DFT results

Calculations on MnRh6CdIn4 (space group Cmmm, no. 65) with DFT (r2SCAN) yield a mean distance from Cd to its 8 nearest neighbours of 2.783 Å.